Simulation summary

When the (100) surface of FeCoPd2 [I4/mmm] (7.5 Å film) is calculated with PBEsol+DMFT, the maximum PM-phase persistent d-shell moment is 2.946 μB and the maximum instantaneous local moment of a d shell is 3.040 μB.
When MgMnIn4S8 [R3m] is calculated with PBEsol+DMFT (remark: not the ground state), the maximum PM-phase persistent d-shell moment is 4.483 μB and the maximum instantaneous local moment of a d shell is 4.528 μB.